{"formula": "gaseous FeCp2", "case": "name: bis(cyclopentadienyl)iron", "xc": "ωB97M-V//ωB97X-D3(BJ)", "remark": "not checked against measurements; the ion is at best metastable", "adiabatic electron affinity Eea [eV]": -0.01, "anion VDE [eV]": 0.77}
{"formula": "P21/c Hf₀.₅Zr₀.₅O₂ with 18.8% of the cations replaced by Yb, charge-balanced by O vacancies at 4.69% site concentration", "case": "stress-free, one quasi-random Hf13Zr13Yb6O61 cell", "xc": "r²SCAN+rVV10", "remark": "the monoclinic phase is strongly distorted", "one third of the trace of the static dielectric tensor at fixed strain": 17.8, "lowest principal static dielectric constant at constant strain": 15.8, "intermediate principal low-frequency dielectric constant at constant strain, ionic plus electronic": 18.0, "maximum principal value of the clamped static dielectric tensor (constant strain)": 19.7}
{"formula": "clean TiN(100)", "case": "F atom (bonded to Hf, and to Ti of the surface; one of 4 alike) of intact adsorbed HfF4, coverage 0.86 per nm²", "xc": "r²SCAN ΔSCF on r²SCAN+rVV10 geometries", "remark": "its lab check passed, but had no case like this", "F 1s core-level binding energy relative to EF (calibrated against one experimental peak) [eV]": 685.90}
{"formula": "hydroxylated m-HfO₂(1̄11) slab with 2.3 singly coordinated and 2.3 bridge-bonded OH groups per nm² of surface", "case": "C atom (bonded to H, O and C) of intact adsorbed benzaldehyde, coverage 0.76 per nm²", "xc": "r²SCAN on r²SCAN+rVV10 geometries", "atoms-in-molecules (AIM) charge on C in the ground state [e]": 0.90}
{"formula": "amorphous SiO₂ film surface with an areal OH density of 4.1/nm²", "case": "reaction CH3O3S* + H* → MeSO3H at a full inhibitor layer of methanesulfonic acid (bound by MeSO3H + OH* → CH3SO3* + H2O; 3.4 per nm²), 1.45 nm² cell", "xc": "ωB97M-V//r²SCAN+rVV10", "remark": "r2SCAN+rVV10 missed its lab check on layers' densities and losses; one patch of a glass that a learned potential made; the products lie above the transition state; the slab has a lower form", "activation energy (E_act) [eV]": 1.16}
{"formula": "H_i in an a-Ta₂O₅ stack with TiN(001) electrodes on both sides", "case": "1.1 Å from the electrode's outer plane at interface 1, 8.6×10¹³ per cm²", "xc": "DFT (PBEsol)", "remark": "one site in one model; not checked against measurements", "formation energy with EF at the electrode Fermi level, relative to H₂ molecules [eV]": 0.18}
{"formula": "gaseous BF(NH2)", "case": "name: amidofluoroboron", "xc": "B2GP-PLYP-D3(BJ)//ωB97X-D3(BJ)", "remark": "not checked against measurements", "IP_vert [eV]": 8.83, "adiabatic IE [eV]": 7.17, "E(neutral) − E(anion) with both at the neutral equilibrium geometry [eV]": 0.11, "adiabatic electron affinity Eea [eV]": 0.32, "anion VDE [eV]": 0.62}
{"formula": "gas-phase dissociative ionization e⁻ + IrCp(cod) → Ir(cod)⁺ + Cp + 2 e⁻", "case": "cod: 1,5-cyclooctadiene", "xc": "B2GP-PLYP-D3(BJ)//ωB97X-D3(BJ)", "remark": "not checked against measurements", "Eth (thermochemical, 0 K) [eV]": 11.00}
{"formula": "a-Si₃N₄ slab terminated by NH₂ (4.3 nm⁻²) and NH (4.3 nm⁻²)", "case": "reaction Mo(PhEt)2 → Mo(PhEt)* + PhEt (Mo(PhEt)2 = bis(ethylbenzene)molybdenum) at a full inhibitor layer of butanal (bound by butanal → C4H8O*; 0.9 per nm²), 1.16 nm² cell", "xc": "HSE06-D3(BJ)//r²SCAN+rVV10", "remark": "not checked against measurements; crowded by its periodic images; from a constrained structure, not a true saddle; its edge-sharing tetrahedra may be unusually reactive; one patch of a glass that a learned potential made; the slab has a lower form", "activation barrier relative to the adsorbed state [eV]": 1.63}
{"formula": "amorphous InGaZnO4 of low density (5.53 g/cm³)", "case": "In atom (with a share of the trapped electrons; neighbours O at 2.11 and 2.26 Å; nearest metal Ga at 2.91 Å; 2.31 Å from the defect) at an O vacancy holding one H (charge -1; as H on metal; the missing O was bonded to 1 In, 1 Ga and 2 Zn; nearest metals Zn at 1.9 Å, Ga at 1.9 Å, In at 2.3 Å, Zn at 2.4 Å and Ga at 3.5 Å)", "xc": "LAK ΔSCF on r²SCAN geometries", "remark": "not checked against measurements; a learned potential made the glass; it may ionize in a larger cell; metals trap two of the electrons, and in HSE06 such forms are almost never as stable as charge +1; without the cell's charged background, about 0.2 eV higher per unit of positive charge", "In 3d binding energy relative to the average for indium in the defect-free film [eV]": -0.48}
{"formula": "hydroxylated monoclinic ZrO₂(1̄11) with 4.5×10¹⁴ cm⁻² bridging OH groups", "case": "reaction O-H* + Zr(NEtMe)4 → O-Zr(NEtMe)3* + HNEtMe (first ligand exchange), 1.33 nm² cell", "xc": "transition-state theory on ωB97M-V//r²SCAN+rVV10", "remark": "r2SCAN+rVV10 missed its lab check on barriers; crowded by its periodic images", "log10 k_ads→TS (k in s⁻¹) at 100 °C": 7.1, "log10 k_ads→TS (k in s⁻¹) at 200 °C": 8.4, "log10 k_ads→TS (k in s⁻¹) at 300 °C": 9.2, "log10 k_ads→TS (k in s⁻¹) at 400 °C": 9.8}
{"formula": "H_i near the m-HfO₂(001)/a-SiO₂ interface", "case": "3.4 Å into the amorphous SiO2 from interface 2, bonded to 1 O at charge +1, bonded to 1 Si at charge -1", "xc": "DFT (r2SCAN)", "remark": "one site in one model; a metastable level in HSE06; the same calculation in HSE06 missed its lab check", "Et − EV (0/-1, m-HfO₂) [eV]": 1.84}